Calculated properties

Q: What does HSE06 ΔSCF give for a Si atom (bonded to 4 Si at 2.34 to 2.39 Å; 0.9 Å into the Si from the interface) in a stack of SiO2 on Si(110) (remark: atoms' shifts narrowly missed their lab check; one small model of the interface; the frozen core made Si's shifts 12% too large in test molecules)?
A: The Si 2p binding energy shift relative to the average inside the Si layer is -0.20 eV.